DFT results

zb-Ga0.75Sc0.25N:Lu with Lu on 12.5% of cation sites, stress-free, one quasi-random Ga30Sc12Lu6N48 cell by LDA (remark: not checked against measurements) → total energy difference with respect to the wurtzite phase 67.5 meV per formula unit